Calculations on Nb on Hf's site in Hf2ON2 (space group P1) (site 1a at 0.0 0.51 0.5) with r2SCAN with HSE06 band edges (remark: further charges may be stable) yield an unpaired-electron count n_unp at a net charge of +1 of 0.00, an unpaired-electron count n_unp at a net charge of 0 of 1 and an unpaired-electron count n_unp at a net charge of -2 of 1. With r2SCAN with HSE06 band edges, we obtain for a La-for-Sr substitution (LaSr) in Sr2TeF2 (space group #139) an unpaired-electron count n_unp at a net charge of +1 of 0.00 and an unpaired-electron count n_unp at a net charge of 0 of 1. Calculations on Ta on Si's site in zinc-blende GeSi (space group F-43m) with r2SCAN with HSE06 band edges (remark: further charges may be stable) yield an unpaired-electron count n_unp at a net charge of 0 of 1 and an unpaired-electron count n_unp at a net charge of -1 of 0.00. Calculations on a Nb-for-Hf substitution (NbHf) in Li2HfO3 (space group #15) with r2SCAN with HSE06 band edges yield an unpaired-electron count n_unp at a net charge of +1 of 0.00, an unpaired-electron count n_unp at a net charge of 0 of 1, an unpaired-electron count n_unp at a net charge of -1 of 2 and an unpaired-electron count n_unp at a net charge of -2 of 3. With r2SCAN with HSE06 band edges, we obtain for antisite N on the Al sublattice (NAl) in InAl7N8 (space group #8) (site 4b at 0.34 0.25 0.18) (remark: further charges may be stable) an unpaired-electron count n_unp at a net charge of +2 of 0.00, an unpaired-electron count n_unp at a net charge of +1 of 1, an unpaired-electron count n_unp at a net charge of 0 of 0.00, an unpaired-electron count n_unp at a net charge of -1 of 1 and an unpaired-electron count n_unp at a net charge of -2 of 0.00. With r2SCAN+rVV10 with HSE06 band edges, we obtain for Al vacancy in InAlSb2 (space group I-42d) (remark: further charges may be stable) an unpaired-electron count n_unp at a net charge of +1 of 0.00, an unpaired-electron count n_unp at a net charge of -2 of 1 and an unpaired-electron count n_unp at a net charge of -3 of 0.00. With r2SCAN with HSE06 band edges, we obtain for a Nb vacancy defect (VNb) in Ba2AlNbO6 (space group #225) an unpaired-electron count n_unp at a net charge of +1 of 0.00, an unpaired-electron count n_unp at a net charge of 0 of 1, an unpaired-electron count n_unp at a net charge of -1 of 2, an unpaired-electron count n_unp at a net charge of -4 of 1 and an unpaired-electron count n_unp at a net charge of -5 of 0.00. Calculations on a B-for-Si substitution (BSi) in Mg3Al2Si3O12 (space group #230) with r2SCAN with HSE06 band edges (remark: further charges may be stable) yield an unpaired-electron count n_unp at a net charge of 0 of 1 and an unpaired-electron count n_unp at a net charge of -1 of 0.00. Calculations on Rh on Cu's site in delafossite CuRhO2 (space group R-3m) with r2SCAN with HSE06 band edges (remark: further charges may be stable) yield an unpaired-electron count n_unp at a net charge of +1 of 1, an unpaired-electron count n_unp at a net charge of 0 of 0.00 and an unpaired-electron count n_unp at a net charge of -1 of 1. Calculations on a F-for-Se substitution (FSe) in Mg2TeSe (space group #8) (site 2a at 0.93 0 0.29) with r2SCAN+rVV10 with HSE06 band edges yield an unpaired-electron count n_unp at a net charge of +1 of 0.00, an unpaired-electron count n_unp at a net charge of 0 of 1 and an unpaired-electron count n_unp at a net charge of -1 of 0.00. Calculations on a N-for-O substitution (NO) in Sb2S6O21 (space group #2) (site 2i at 0.38 0.09 0.09) with r2SCAN+rVV10 with HSE06 band edges yield an unpaired-electron count n_unp at a net charge of +1 of 0.00, an unpaired-electron count n_unp at a net charge of 0 of 1 and an unpaired-electron count n_unp at a net charge of -1 of 0.00. With r2SCAN with HSE06 band edges, we obtain for antisite Na on the K sublattice (NaK) in KNaNdTaO5 (space group #129) an unpaired-electron count n_unp at a net charge of +1 of 1 and an unpaired-electron count n_unp at a net charge of 0 of 0.00. With r2SCAN+rVV10 with HSE06 band edges, we obtain for interstitial Te in defect chalcopyrite CdAl2Te4 (space group I-4) (remark: further charges may be stable) an unpaired-electron count n_unp at a net charge of +2 of 0.00, an unpaired-electron count n_unp at a net charge of +1 of 1, an unpaired-electron count n_unp at a net charge of 0 of 0.00 and an unpaired-electron count n_unp at a net charge of -2 of 0.00. Calculations on a Li-for-Mg substitution (LiMg) in Mg3HgTe4 (space group #215) with r2SCAN+rVV10 with HSE06 band edges yield an unpaired-electron count n_unp at a net charge of +1 of 0.00, an unpaired-electron count n_unp at a net charge of 0 of 1 and an unpaired-electron count n_unp at a net charge of -1 of 0.00. Calculations on H at an interstitial site (H_{i}) in Mg3ZnO4 (space group #221) with r2SCAN with HSE06 band edges yield an unpaired-electron count n_unp at a net charge of +1 of 0.00, an unpaired-electron count n_unp at a net charge of 0 of 1 and an unpaired-electron count n_unp at a net charge of -1 of 0.00. Calculations on a Sb vacancy defect (VSb) in PtSiSb (space group #61) with r2SCAN with HSE06 band edges yield an unpaired-electron count n_unp at a net charge of +1 of 0.00 and an unpaired-electron count n_unp at a net charge of 0 of 1.